Computed values

Within GGA-PBE, a tantalum substitutional on titanium (Ta_Ti) in rhombohedral BaTiO₃ (1 in 7) is found to have a substitutional energy of 0.65 eV.